Simulation summary

1. GaB$_5$N$_4$P$_2$ (No. 38): GFN1-xTB (tight binding) average volume per atom 12.1 Å^3/atom
2. VTiO$_4$ (No. 11), -1.5% (100) biaxial strain: GGA-PBE average volume per atom 16.2 Å^3/atom